With a mean-field microkinetic model on RPBE//rev-vdW-DF2 (worse than guessing on published processes), we obtain for thermal atomic layer deposition of PtSi on the silicon-terminated PtSi(011) surface (lattice parameters b < a < c) from Pt(CH3)2(CO)2 followed by SiCl4 and then H2 (doses: 10 Pa for 2 s then 100 Pa for 10 s then 100 Pa for 10 s, with 5 s purges) (remark: this model missed its lab check; growth from the precursor alone may be false; the model has no sink for the precursor's carbon, so any that stays limits growth; saturation is unsure, as dense layers rebuild the surface; no growth of PtSi, with solid C favoured; that may be false, as this functional puts deposition too far uphill; not yet steady) a net growth per cycle (GPC) of Pt at 300 °C of 0.00 atoms/nm² and a net growth per cycle (GPC) of Si at 300 °C of 0.00 atoms/nm².